DFT results

crystal; symmetry; system; method; remark; result
tetragonal SrMg2Pb2; I4/mmm, no. 139; -; PBEsol; doubtful; D(E) averaged from about 0.2 eV below to about 0.2 eV above EF 0.436 states/eV per atom
rhombohedral Li2Hg2PSb; R3m, no. 160; -; HSE06; -; formation energy -0.32 eV atom⁻¹
Y2Ir2In; Immm; +3% biaxial strain in the (100) plane; HSE06; -; lowest ω_opt(Γ) (< 0 if imaginary) 75.75 cm^-1
orthorhombic BaSeCl; Immm, no. 71; -; r2SCAN; -; volume 34.2 Å³ per atom
Na4BaSr3As4; P-43m; -; HSE06; -; bulk modulus K 30 GPa
AgAlSeTe; Cc; -; PBEsol; -; calculated band gap 1.02 eV
tetragonal BaPtGa3; I4mm, no. 107; -; PET-OMAD-S (machine-learned potential); -; lowest ω_opt(Γ) (< 0 if imaginary) 71.03 cm^-1
rhombohedral SrNiAgGa; R3m, no. 160; at the lattice parameters of SrNiCuGa; PBEsol; -; calculated band gap 0.00 eV
monoclinic Mg2Ge2PBi2As; C2, no. 5; -; r2SCAN; -; volume 28.1 Å³ per atom
rhombohedral KGeAs; R3m, no. 160; -; r2SCAN; -; volume 27.3 Å³ per atom
orthorhombic Au2TeS; Cmc2_1, no. 36; -; HSE06; -; calculated band gap 0.00 eV
monoclinic Mg3VO4; P2/c, no. 13; (100) biaxial strain, ε = -2.4%; PBEsol; without LO-TO splitting; top zone-centre optical mode 604 cm^-1